DFT results

Q: What does r2SCAN give for a neutral palladium-on-nickel antisite defect (next to 12 Ni) in PdNi7 intermetallic [Fm-3m, No. 225] (cell size N_atoms = 32)?
A: The mean outward shift of the defect site's first shell of neighbours is 0.049 Å and the largest shift of a host atom is 0.049 Å.

Task: estimate the r2SCAN result for a neutral missing barium atom in barium copper tungsten oxide Ba2CuWO6 [I4/mmm, No. 139] (cell size N_atoms = 30).
Answer: mean outward shift of the defect site's first shell of neighbours -0.009 Å and largest shift of a host atom 0.340 Å

Q: What does r2SCAN give for a neutral rhodium-on-silver antisite defect in Rh2AgGa2 intermetallic [P4/mbm, No. 127] (cell size N_atoms = 30)?
A: The mean outward shift of the defect site's first shell of neighbours is -0.012 Å and the largest shift of a host atom is 0.148 Å.

Q: What does r2SCAN give for a neutral Th-on-K antisite (site 2 of 2) in K2ThSnSe4 [P2/m] (32-atom cell)?
A: The mean outward shift of the defect site's first shell of neighbours is -0.306 Å and the largest shift of a host atom is 0.324 Å.

Q: What does r2SCAN give for a neutral C vacancy (site 3 of 3) in Hf6Zr2C3N5 [Cm] (48-atom cell)?
A: The mean outward shift of the defect site's first shell of neighbours is 0.097 Å and the largest shift of a host atom is 0.113 Å.

Task: estimate the HSE06 result for a neutral aluminum-on-antimony antisite defect (site 2 of 2) in AlGa5N3Sb3 [Cm, No. 8] (cell size N_atoms = 36).
Answer: mean outward shift of the defect site's first shell of neighbours 0.066 Å and largest shift of a host atom 0.602 Å

Task: estimate the r2SCAN result for a neutral O vacancy in Hf6O [R-3] (28-atom cell).
Answer: mean outward shift of the defect site's first shell of neighbours -0.004 Å and largest shift of a host atom 0.017 Å

Task: estimate the r2SCAN result for a neutral zirconium-on-indium antisite defect in In2Zr8C3N3 [P-3m1, No. 164] (cell size N_atoms = 48).
Answer: mean outward shift of the defect site's first shell of neighbours 0.006 Å and largest shift of a host atom 0.050 Å